SbSO (I4/mmm) was studied in r²SCAN, where its N(E) within ~0.4 eV of E_F equals 0.088 states/eV per atom and its maximum zone-centre vibrational frequency of the computational cell equals 522.9 cm⁻¹.
Within PBEsol+SOC, In2NSb (P3m1) (remark: doubtful) is found to have a N(E) within ~0.4 eV of E_F of 0.380 states/eV per atom.
Within r²SCAN, MoNi2Si3 (R3m) is found to have a N(E) within ~0.4 eV of E_F of 0.454 states/eV per atom.
TiTa2Ge6 (C222) was studied in optPBE-vdW, where its N(E) within ~0.4 eV of E_F equals 0.340 states/eV per atom.
Within HSE06, Ge3Sc2SeTe5 (R3m) is found to have a N(E) within ~0.4 eV of E_F of 0.146 states/eV per atom.
Within HSE06, BaSrRh2Co2As4 (C222) is found to have a N(E) within ~0.4 eV of E_F of 0.363 states/eV per atom and a maximum zone-centre vibrational frequency of the computational cell of 282.9 cm⁻¹.
Within GGA-PBEsol, Cu3CdZn2O6 (P3m1) is found to have a N(E) within ~0.4 eV of E_F of 0.681 states/eV per atom and a maximum local spin moment of 0.000 μB.
Zr2As (P4/nmm) was studied in HSE06, where its N(E) within ~0.4 eV of E_F equals 0.460 states/eV per atom.
Within AM05, V2MoMn (P4/mmm) is found to have a N(E) within ~0.4 eV of E_F of 0.683 states/eV per atom.
Within HSE06, V3PdCu (Fmm2) is found to have a N(E) within ~0.4 eV of E_F of 0.598 states/eV per atom.
LaAgMg3In2 (P-4m2) was studied in HSEsol, where its N(E) within ~0.4 eV of E_F equals 0.369 states/eV per atom, its G_Hill equals 35.61 GPa, its Hill Young's modulus E_H equals 87.25 GPa, its maximum zone-centre vibrational frequency of the computational cell equals 238.4 cm⁻¹, its mixing energy relative to LaAgIn5 and LaAgMg5 in the P4/mmm structure equals -104.4 meV per atom and its Poisson's ratio (Voigt–Reuss–Hill average) equals 0.225.
Within HSE06, In6Bi2SbTe2Se (Cm) is found to have a N(E) within ~0.4 eV of E_F of 0.319 states/eV per atom.